First-principles data

- BaMnAs2O8 (space group C2/m): HSE06 hybrid DFT (remark: not the ground state) average volume per atom 14.1 Å³ per atom
- WCo2Al (space group P4/mmm), (110) surface, 7.6 Å film: WC (remark: doubtful: it includes the strain energy of another functional's geometry) specific surface energy 3.03 J/m²
- hexagonal Bi5HfLa3 (space group #193), zirconium at the lanthanum position, 1 of 12 replaced: optPBE-vdW (remark: doubtful: it includes the strain energy of another functional's geometry) substitutional energy 2.35 eV
- monoclinic Cu4FeSeS3 (space group #8): MACE-MPA-0 (machine-learned potential) bulk modulus B 62 GPa